First-principles data

Q: What does DFT (PBEsol) give for a (11-20) slab of wurtzite aluminium nitride in No. 186 (9.4 Å film) (remark: doubtful: it includes the strain energy of another functional's geometry)?
A: The specific surface energy is 2.39 J m-2.

Task: estimate the DFT (r2SCAN) result for a (11-20) slab of NiCoFe in No. 156 (3.7 Å film) (remark: doubtful: it includes the strain energy of another functional's geometry).
Answer: specific surface energy 2.38 J m-2

Q: What does DFT (PBE) give for the (10-10) surface of wurtzite MgTe in P63mc (16.0 Å film)?
A: The specific surface energy is 0.29 J m-2.

Q: What does DFT (PBE) give for the (010) surface of β-TaNO in P21/c (5.1 Å film)?
A: The specific surface energy is 2.88 J m-2.

Task: estimate the DFT (PBE) result for a (0 0 1) slab of face-centered cubic ruthenium metal (9.5 Å film).
Answer: specific surface energy 3.01 J m-2

Q: What does BLYP give for a (11-20) slab of Al2NP in No. 156 (7.0 Å film)?
A: The specific surface energy is 0.27 J m-2.

Task: estimate the PET-OMat-S (machine-learned potential) result for a (0 1 0) slab of AlGaIn2Sb4 in No. 8 (9.1 Å film).
Answer: specific surface energy 0.40 J m-2

Q: What does DFT (PBEsol) give for a (1 0 0) slab of CoTiZrSi2 in No. 119 (3.8 Å film)?
A: The specific surface energy is 1.87 J m-2.

Task: estimate the PET-OMAD-S (machine-learned potential) result for a (1 0 0) slab of PbSi2Ge3 in No. 119 (4.1 Å film).
Answer: specific surface energy 0.72 J m-2

Task: estimate the BLYP result for the (001) surface of β-tin Si in I41/amd (5.3 Å film) (remark: doubtful: it includes the strain energy of another functional's geometry).
Answer: specific surface energy 0.26 J m-2
When Si (Fd-3m) is measured, the surface energy is 1.24 J/m².

Q: What does DFT (PBE) give for a (1 0 0) slab of platinum digermanide in No. 58 (5.8 Å film) (remark: doubtful: it includes the strain energy of another functional's geometry)?
A: The specific surface energy is 1.46 J m-2.

Task: estimate the DFT (PBE) result for a (11-20) slab of Cs2FI in No. 166 (7.2 Å film).
Answer: specific surface energy 0.09 J m-2

Q: What does DFT (PBE) give for the (10-10) surface of Al6As5P in P31m (6.0 Å film)?
A: The specific surface energy is 0.70 J m-2.

Task: estimate the DFT (r2SCAN) result for a (1 1 0) slab of B2 iron rhodium in No. 221 (10.5 Å film) (remark: doubtful: it includes the strain energy of another functional's geometry).
Answer: specific surface energy 2.08 J m-2

Task: estimate the revPBE result for a (0 0 1) slab of NaCl-type lanthanum monoarsenide (12.2 Å film) (remark: doubtful: it includes the strain energy of another functional's geometry).
Answer: specific surface energy 0.47 J m-2

Task: estimate the DFT (PBEsol) result for the (111) surface of PtCu3 in Pm-3m (6.5 Å film) (remark: doubtful: it includes the strain energy of another functional's geometry).
Answer: specific surface energy 1.73 J m-2